Within r2SCAN+D4, WSeS (space group No. 164) is found to have a volume per atom of 19.5 Å3/atom.
Within r2SCAN+rVV10, NbTaO5 (space group No. 2) is found to have a volume per atom of 11.9 Å3/atom.